Simulation summary

- protolysis of Rh(MeCp)(C6H8) with CH₃OH in the gas phase, yielding Rh(CH₃O)(C6H8) + MeCpH, MeCpH: 1-methylcyclopentadiene, chd: 1,3-cyclohexadiene: r²SCAN-D4//ωB97X-D3(BJ) (remark: the same calculation in ωB97M-V missed its lab check on transition metals' reaction enthalpies) enthalpy change from reactants to products at 298 K 157.8 kJ/mol
- the gas-phase addition Ta((CH3)3CN)(N(CH3)2)3 + HCl → Ta((CH3)3CNH)(N(CH3)2)3Cl: PW6B95-D3(BJ)//ωB97X-D3(BJ) (remark: not checked against measurements) enthalpy change from reactants to products at 298 K -145.2 kJ/mol
- GaF₃ + SiHCl₃ → Ga(SiCl₃)F₂ + HF (silylation, gas phase): r²SCAN-D4//ωB97X-D3(BJ) (remark: not checked against measurements) enthalpy change from reactants to products at 298 K 48.1 kJ/mol
- the gas-phase ligand exchange MoHCl4 + SiH4 → MoH2Cl3 + SiH3Cl: r²SCAN-D4//ωB97X-D3(BJ) (remark: not checked against measurements) enthalpy change from reactants to products at 298 K -20.8 kJ/mol
- SnCl₄ + Si₂Cl₆ → Sn(SiCl₃)Cl₃ + SiCl₄ (silylation, gas phase): PW6B95-D3(BJ)//ωB97X-D3(BJ) (remark: not checked against measurements) enthalpy change from reactants to products at 298 K -41.5 kJ/mol
- gas-phase reaction Sn(CH₃)₃(NH₂) + NH₃ → Sn(CH₃)₂(NH₂)₂ + CH₄: CCSD(T)//ωB97X-D3(BJ) enthalpy change from reactants to products at 298 K -25.0 kJ/mol
- bimolecular gas-phase exchange WO₂Cl₂ + Ga(CH₃)₃ → WO₂(CH₃)Cl + Ga(CH₃)₂Cl: CCSD(T)//ωB97X-D3(BJ) (remark: not checked against measurements) enthalpy change from reactants to products at 298 K -29.8 kJ/mol
- gas-phase reaction NiF2 + H2 → NiHF + HF: CCSD(T)//PBE0-D3(BJ) (remark: not checked against measurements; the program warned about an electronic state; a large T1 diagnostic) reaction enthalpy change, ΔH_rxn (298 K) 93.4 kJ/mol